{"formula": "hydroxyl-covered (0001) face of alpha-Al₂O₃ with 15.3 bridged OH groups/nm²", "case": "band of the O-H stretch of hydrogen-bonded OH bonded to two Al (one mode per cell) at the reacting site after the step O-H* + O-HfCl3* → (O)2HfCl2* + HCl (earlier: HfCl4 binds at O-H and loses Cl as HCl), supercell cross-section 1.4 nm²", "xc": "r2SCAN+rVV10", "remark": "such values missed their lab check in r2SCAN+rVV10; the product may have lower forms", "harmonic frequency [cm-1]": 3657, "harmonic wavenumber with deuterium substituted for hydrogen [cm-1]": 2663}
{"formula": "low-cristobalite SiO₂(101) (single-silanol coverage: 4.9 nm⁻²)", "case": "band of the Mo-C stretch of C bonded to Mo and O (the lower in wavenumber of 2 such; one mode per cell) at the reacting site after the step Mo(CO)6 → Mo(CO)5* + CO, supercell cross-section 1.6 nm²", "xc": "rev-vdW-DF2", "remark": "such values missed their lab check in r2SCAN+rVV10; the product may have lower forms", "harmonic frequency [cm-1]": 412}
{"formula": "β-silicon nitride", "sg": "P6₃/m", "case": "point defect Nᵢ, charge -1, C1 symmetry, local vibrational mode: the 2nd highest of 2 found about its light atoms, mostly of atoms other than the defect's N, in a phonon gap", "xc": "HSE06 at r2SCAN's lattice", "remark": "its lab check passed, but had no case like this; the structure may be metastable in r2SCAN; the defect has a further local mode, which wasn't calculated; may lie within the host's longitudinal optical band", "harmonic vibrational frequency [cm-1]": 777}
{"formula": "H-passivated Si(100)-2×1 surface made up of H–Si–Si–H dimers", "case": "band of the twist of CH2 bonded to two C (one mode per cell) at the reacting site after the step Si-H* + Si(nPr)(OMe)3 → Si-Si(nPr)(OMe)2* + MeOH, supercell cross-section 1.2 nm²", "xc": "rev-vdW-DF2", "remark": "the product may have lower forms", "harmonic frequency [cm-1]": 1279}